Calculated properties

crystal & space group & method & result \\
\hline
C15H14ClN5O4 & C2/c & r2SCAN+rVV10 & mean net atomic charge of C from Bader analysis 0.34 e; mean net atomic charge of H from Bader analysis 0.18 e; mean net atomic charge of O from Bader analysis -1.06 e; mean net atomic charge of N from Bader analysis -1.34 e; mean net atomic charge of Cl from Bader analysis 3.30 e \\
Pb2Cu(OH)2Cl3 & I41/acd & r2SCAN+rVV10 & mean net atomic charge of Pb from Bader analysis 1.40 e; mean net atomic charge of Cu from Bader analysis 0.62 e; mean net atomic charge of O from Bader analysis -1.24 e; mean net atomic charge of H from Bader analysis 0.58 e; mean net atomic charge of Cl from Bader analysis -0.70 e \\
La6PdAg & #139 & r²SCAN & mean net atomic charge of La from Bader analysis 0.50 e; mean net atomic charge of Pd from Bader analysis -1.65 e; mean net atomic charge of Ag from Bader analysis -1.34 e \\
ZrCoZnAl & #216 & r²SCAN & mean net atomic charge of Zr from Bader analysis 1.33 e; mean net atomic charge of Co from Bader analysis -1.43 e; mean net atomic charge of Zn from Bader analysis -0.85 e; mean net atomic charge of Al from Bader analysis 0.96 e \\
K2MgSiO4 & #29 & r²SCAN & mean net atomic charge of K from Bader analysis 0.84 e; mean net atomic charge of Mg from Bader analysis 1.74 e; mean net atomic charge of Si from Bader analysis 3.30 e; mean net atomic charge of O from Bader analysis -1.68 e \\
K2Cu3CoF12 & #2 & r2SCAN+U & mean net atomic charge of K from Bader analysis 0.92 e; mean net atomic charge of Cu from Bader analysis 1.55 e; mean net atomic charge of Co from Bader analysis 1.99 e; mean net atomic charge of F from Bader analysis -0.71 e \\
CaLa2Te3 & #164 & r2SCAN+rVV10 & mean net atomic charge of Ca from Bader analysis 1.46 e; mean net atomic charge of La from Bader analysis 1.50 e; mean net atomic charge of Te from Bader analysis -1.49 e \\
VMoRuPt & #47 & r²SCAN & mean net atomic charge of V from Bader analysis 1.13 e; mean net atomic charge of Mo from Bader analysis 0.63 e; mean net atomic charge of Ru from Bader analysis -0.48 e; mean net atomic charge of Pt from Bader analysis -1.28 e \\
Ti2Cu3Ga3 & #47 & r²SCAN & mean net atomic charge of Ti from Bader analysis 1.30 e; mean net atomic charge of Cu from Bader analysis -0.44 e; mean net atomic charge of Ga from Bader analysis -0.42 e \\
CuNi2S3 & #43 & r²SCAN & mean net atomic charge of Cu from Bader analysis 0.62 e; mean net atomic charge of Ni from Bader analysis 0.68 e; mean net atomic charge of S from Bader analysis -0.66 e \\
Sn4AsSe6 & Cc & r2SCAN+rVV10 & mean net atomic charge of Sn from Bader analysis 0.94 e; mean net atomic charge of As from Bader analysis 0.40 e; mean net atomic charge of Se from Bader analysis -0.69 e \\
La2YRh4As3 & #115 & r²SCAN & mean net atomic charge of La from Bader analysis 1.54 e; mean net atomic charge of Y from Bader analysis 1.58 e; mean net atomic charge of Rh from Bader analysis -0.70 e; mean net atomic charge of As from Bader analysis -0.62 e \\
La4AsP2O & #63 & r2SCAN+rVV10 & mean net atomic charge of La from Bader analysis 1.70 e; mean net atomic charge of As from Bader analysis -1.80 e; mean net atomic charge of P from Bader analysis -1.81 e; mean net atomic charge of O from Bader analysis -1.37 e \\
Rb2PdH4 & #136 & r²SCAN & mean net atomic charge of Rb from Bader analysis 0.82 e; mean net atomic charge of Pd from Bader analysis -0.09 e; mean net atomic charge of H from Bader analysis -0.39 e \\
MgPtCuAu & Pmmm & r²SCAN & mean net atomic charge of Mg from Bader analysis 1.64 e; mean net atomic charge of Pt from Bader analysis -0.99 e; mean net atomic charge of Cu from Bader analysis 0.14 e; mean net atomic charge of Au from Bader analysis -0.79 e \\
La3CmO4Cl4 & #25 & r²SCAN & mean net atomic charge of La from Bader analysis 2.13 e; Bader partial charge averaged over Cm sites 2.10 e; mean net atomic charge of O from Bader analysis -1.34 e; mean net atomic charge of Cl from Bader analysis -0.79 e \\
Na2Ca2US6 & #12 & r2SCAN+rVV10 & mean net atomic charge of Na from Bader analysis 0.87 e; mean net atomic charge of Ca from Bader analysis 1.51 e; mean net atomic charge of U from Bader analysis 2.21 e; mean net atomic charge of S from Bader analysis -1.16 e \\
LaMn4Ga8 & #139 & r²SCAN & mean net atomic charge of La from Bader analysis 1.38 e; mean net atomic charge of Mn from Bader analysis 0.24 e; mean net atomic charge of Ga from Bader analysis -0.29 e \\
Sc3MgAu2 & #26 & r²SCAN & mean net atomic charge of Sc from Bader analysis 1.49 e; mean net atomic charge of Mg from Bader analysis 1.42 e; mean net atomic charge of Au from Bader analysis -2.95 e \\
Sr2NiCuAl4 & #38 & r²SCAN & mean net atomic charge of Sr from Bader analysis 1.31 e; mean net atomic charge of Ni from Bader analysis -2.83 e; mean net atomic charge of Cu from Bader analysis -2.32 e; mean net atomic charge of Al from Bader analysis 0.64 e \\
CsHgAlF6 & #74 & r²SCAN & mean net atomic charge of Cs from Bader analysis 0.95 e; mean net atomic charge of Hg from Bader analysis 1.36 e; mean net atomic charge of Al from Bader analysis 2.64 e; mean net atomic charge of F from Bader analysis -0.82 e \\
BaLaS2F & #129 & r2SCAN+rVV10 & mean net atomic charge of Ba from Bader analysis 1.61 e; mean net atomic charge of La from Bader analysis 1.89 e; mean net atomic charge of S from Bader analysis -1.33 e; mean net atomic charge of F from Bader analysis -0.85 e \\
Rb4SnGeTe6 & #1 & r2SCAN+rVV10 & mean net atomic charge of Rb from Bader analysis 0.80 e; mean net atomic charge of Sn from Bader analysis 0.79 e; mean net atomic charge of Ge from Bader analysis 0.47 e; mean net atomic charge of Te from Bader analysis -0.74 e \\
FeRh2Pt5 & Fmmm & r²SCAN & mean net atomic charge of Fe from Bader analysis 0.97 e; mean net atomic charge of Rh from Bader analysis 0.17 e; mean net atomic charge of Pt from Bader analysis -0.26 e \\
Sr4Mg3Al & #123 & r²SCAN & mean net atomic charge of Sr from Bader analysis 1.17 e; mean net atomic charge of Mg from Bader analysis -1.04 e; mean net atomic charge of Al from Bader analysis -1.56 e \\
Y2Mg6Zr & #191 & r²SCAN & mean net atomic charge of Y from Bader analysis 0.42 e; mean net atomic charge of Zr from Bader analysis -3.70 e \\
NpSeBr9 & #11 & r2SCAN+rVV10 & mean net atomic charge of Np from Bader analysis 2.13 e; mean net atomic charge of Se from Bader analysis 0.81 e; mean net atomic charge of Br from Bader analysis -0.33 e \\
ScRh2Ga3 & #63 & r²SCAN & mean net atomic charge of Sc from Bader analysis 1.59 e; mean net atomic charge of Rh from Bader analysis -1.02 e; mean net atomic charge of Ga from Bader analysis 0.15 e \\
Pu2O3 & #164 & r2SCAN+U & mean net atomic charge of Pu from Bader analysis 2.05 e; mean net atomic charge of O from Bader analysis -1.37 e \\
Sc3Ni2 & #164 & r²SCAN & mean net atomic charge of Sc from Bader analysis 1.39 e; mean net atomic charge of Ni from Bader analysis -2.08 e \\
Zr4TaC4 & #87 & r²SCAN & mean net atomic charge of Zr from Bader analysis 1.82 e; mean net atomic charge of Ta from Bader analysis 1.07 e; mean net atomic charge of C from Bader analysis -2.09 e \\
Pd2PtSn & #123 & r²SCAN & mean net atomic charge of Pd from Bader analysis -0.20 e; mean net atomic charge of Pt from Bader analysis -0.61 e; mean net atomic charge of Sn from Bader analysis 1.01 e \\